Calculated properties

tetragonal ThNF [P4/nmm] / r²SCAN / enthalpy of formation: -3.13 eV/atom
trigonal LiSbP2Se6 [P-31c] / r²SCAN / enthalpy of formation: -0.41 eV/atom
K2PtH2 [Fdd2] / r²SCAN / enthalpy of formation: -0.36 eV/atom
gamma-Ag3SI / r2SCAN+rVV10 / enthalpy of formation: -0.15 eV/atom